DFT results

Formula  Case  Functional  Remark  Lasting energy change (of the relaxed slab and whatever left it, at rest, over the untouched slab and the free projectile) [eV]
clean Si(100)-p(2×2) with buckled dimers  one impact of a neutral 25 eV Ne atom, at normal incidence, lateral offsets 1.79 Å from Si at the top and 0.84 Å from Si 1.4 Å down from the top, surface at 0 K  RPBE on r²SCAN geometries  not checked against measurements; one trajectory, not a mean; too near zero to tell its sign  0.35